First-principles data

Crystal, Space group, Case, Method, Remark, Lattice strain Δd/d0 of the (110) planes [%]
HfZrO4, P-4m2, +1.6% biaxial strain in the (110) plane, DFT-PBEsol, -, -0.661
HfTi2Si2, I4/mmm, -2.4% biaxial strain in the (110) plane, DFT-PBE, -, 2.023
tetragonal ZnCd6S7, "I-4m2, no. 119", -3% biaxial strain in the (110) plane, DFT (LDA), -, 4.309
tetragonal Cu2TaYSi4, "P4mm, no. 99", +2.4% biaxial strain in the (110) plane, DFT-PBEsol, -, -1.255
Si2GeSn, P-4m2, -1% biaxial strain in the (110) plane, DFT-r2SCAN, -, 0.771
TaNbN, P4/nmm, +1% biaxial strain in the (110) plane, DFT-PBEsol, -, -0.722
tetragonal Cu2TiHfGe2, "I4mm, no. 107", +1.2% biaxial strain in the (110) plane, DFT-PBEsol, -, -0.446
tetragonal ZrGeO4, "I-4m2, no. 119", -1.5% biaxial strain in the (110) plane, DFT-r2SCAN, -, 1.783
chalcopyrite InCuTe2, -, +0.75% biaxial strain in the (110) plane, DFT-PBE, -, -0.550
Cu3Au-type Pt3Ni, -, -3.6% biaxial strain in the (110) plane, DFT-PBE, doubtful, 5.410
tetragonal Sn4NbSc, "I422, no. 97", -0.75% biaxial strain in the (110) plane, DFT-PBEsol, -, 0.491
tetragonal Zr2SrBaO6, "P4/mmm, no. 123", -0.8% biaxial strain in the (110) plane, DFT-PBE, -, 0.553
tetragonal Mo2Ba3O7, "I4/mmm, no. 139", -3% biaxial strain in the (110) plane, DFT-PBEsol, -, 2.425
tetragonal CoAgCaAs2, "I-4m2, no. 119", -2.25% biaxial strain in the (110) plane, DFT-PBEsol, not the ground state, 3.376
tetragonal In4CuAg, "I422, no. 97", -3% biaxial strain in the (110) plane, DFT-PBEsol, -, 2.857
tetragonal SnZrBa2O6, "P4/mmm, no. 123", -1.2% biaxial strain in the (110) plane, DFT-PBEsol, -, 0.725